Br7Cs2RbSn2 (I4/mmm) / r2SCAN+rVV10 / formation energy: -1.4 eV per atom
As2Ge5Te8 (C2/m) / r2SCAN+rVV10 / formation energy: 0.0 eV per atom
Mg8Rh4Sr (I4/mmm) / r2SCAN / formation energy: -0.3 eV per atom
AsBaPd3 (P4/nmm) / r2SCAN / formation energy: -0.7 eV per atom